Computed values

| Compound | Functional | Remark | Thermochemical threshold energy at 0 K [eV] |
|---|---|---|---|
| GeFBr$_{2}$ + F⁻ channel of DEA to gaseous GeF$_{2}$Br$_{2}$ | B2GP-PLYP-D3(BJ)//ωB97X-D3(BJ) | not checked against measurements | 1.70 |
| dissociative electron ionisation of an isolated AgCl(NH$_{3}$) molecule into Ag(NH$_{3}$)⁺, atomic chlorine and 2 outgoing electrons | r2SCAN-D4//ωB97X-D3(BJ) | not checked against measurements | 10.26 |